With hybrid DFT (HSE06), we obtain for a neutral Cs vacancy defect in CsNaPtAs2 in C2/c (30-atom cell, from the pure elements) (remark: doubtful: it includes the strain energy of another functional's geometry) a formation energy of 1.8 eV.
With DFT (LDA), we obtain for a neutral Mg vacancy defect in MgScS2 in R-3m (28-atom cell, from the pure elements) (remark: doubtful: it includes the strain energy of another functional's geometry) a formation energy of -0.2 eV.
Calculations on a neutral Li interstitial in Ga5AlPSb5 in P1 (24-atom cell, from the pure elements) with MACE-MPA-0 (machine-learned potential) yield a formation energy of -0.5 eV.
Calculations on a neutral Sr antisite on the Pb site in SrYPb6 in Fm-3m (32-atom cell, from the pure elements) with DFT-PBEsol yield a formation energy of -0.2 eV.